According to r2SCAN ΔSCF on r2SCAN+rVV10 geometries, a C atom (in C2H8HfInO3; bonded to 3 H and In; one of 2 alike) of the adsorbed product of the step Hf-O-H* + InMe3 → Hf-O-InMe2* + CH4 (earlier: HfCl4 binds at O-H and loses Cl as HCl, then H2O replaces the grafted group's Cl with OH, releasing HCl (three times)) on hydroxylated α-cristobalite SiO$_2$(101) (single silanols, 4.9 OH/nm²) (coverage 0.61 per nm²) (remark: not checked against measurements; the product may have lower forms) has a C 1s core-level shift relative to C bonded to 3 H and In in gas-phase InMe3 of 0.05 eV, an initial-state part of the C 1s shift (relative to C bonded to 3 H and In in gaseous InMe3) of 0.73 eV and a final-state (screening) part of the C 1s shift (relative to C bonded to 3 H and In in gaseous InMe3) of -0.68 eV.